Calculated properties

Formula, Symmetry, System, Theory, Remark, ¹⁴N nuclear quadrupole coupling constant [MHz], Local spin population from Voronoi analysis [electrons]
hexagonal gallium nitride, -, "(V_N–Mg_Ga) defect complex, charge +1, spin 1/2, about Cs symmetry, nucleus: N with 4 Ga at 1.90 to 1.97 Å, 1.9 Å from the atom with the most spin, mean of 2 alike", r2SCAN on HSE06 geometries, this charge is never the stable one, 0.73, 0.032
2H-aluminum nitride, -, "point defect Nᵢ, charge +1, spin 1, about Cs symmetry, nucleus: N with 1 N at 1.27 Å and 2 Al at 1.90 to 1.92 Å, part of the defect and with the most spin, mean of 2 alike", r2SCAN on HSE06 geometries, -, -1.66, 0.807
beta-silicon nitride, -, "(Oᵢ–C_N) defect complex, charge 0, spin 1/2, on the N site with 3 Si at a mean 1.74 Å, about Cs symmetry, nucleus: N with 3 Si at 1.72 to 1.74 Å, 4.01 Å from the atom with the most spin, mean of 2 alike", r2SCAN on HSE06 geometries, -, -2.17, 0.020
disilicon dinitride oxide (Si₂N₂O), "Cmc2₁, orthorhombic", "(Hᵢ–N_O) defect complex, charge -1, spin 1/2, about Cs symmetry, nucleus: N with 3 Si at 1.70 to 1.77 Å, 1.77 Å from the atom with the most spin, mean of 2 alike", r2SCAN on HSE06 geometries, this charge is never the stable one, -2.19, 0.049